| Formula | Space group | Method | Local magnetic moment on Cr [μB] |
|---|---|---|---|
| Cr(SO₄)₂ | C2/m | r2SCAN+U+rVV10 | 2.02 |